Calculated properties

r2SCAN predicts that MgLa2TaO6 (R-3) ((11-20)-plane biaxial strain: -2%) has a V/N of 12.4 Å³ per atom.
PBEsol gives Ce2Pt4ZnAl3 (P-4m2) a V/N of 18.3 Å³ per atom.